First-principles data

We ran DD-RSH-CAM on Zr-site Ga in HfZrO4 (space group #2) (chemically ordered alloy) (remark: this method missed its lab check) and found that its upper limit of the stable charge-state range is 1 e.
We ran PBE0-D3(BJ) on r²SCAN+rVV10 geometries on one N2 molecule in Al2O3 glass (at the minimum-energy site of one simulation cell, centre 2.16 Å from the closest atom of the guest-free glass, closest contact N···O = 2.36 Å) (remark: not checked against measurements; a learned potential made the glass; for the intact gas, which may also react with the glass) and found that its solution energy E_sol (gas-phase reference, negative = bound) is 0.92 eV.
We ran r²SCAN ΔSCF on r²SCAN+rVV10 geometries on a Cl atom (bonded to Al, and to Hf of the surface) of intact adsorbed AlMe2Cl on bare m-HfO2(-111) surface (adsorbate coverage of 0.76 per nm²) (remark: not checked against measurements) and found that its core-level Cl 2p3/2 binding-energy shift (relative to Cl bonded to Al in gaseous AlMe2Cl) is -1.04 eV, its initial-state part of the Cl 2p3/2 shift (relative to Cl bonded to Al in gaseous AlMe2Cl) is 0.44 eV and its final-state (screening) part of the Cl 2p3/2 shift (relative to Cl bonded to Al in gaseous AlMe2Cl) is -1.48 eV.
We ran rev-vdW-DF2 on NHNH adsorbed on N-terminated ε-TaN(10-11) (remark: this method missed its lab check) and found that its adsorption energy (negative values indicate binding) is -4.55 eV and its reaction energy of formation from gaseous NH3 and gaseous H2 is -1.30 eV.